Computed values

Formula	Symmetry	Method	Refractive index at 589 nm for light polarized along a	Refractive index at 589 nm for light polarized along b	nc(589 nm)
Sc2Se3 (scandium sesquiselenide)	#70	r2SCAN shifted to the HSE06 gap	3.36	3.30	3.30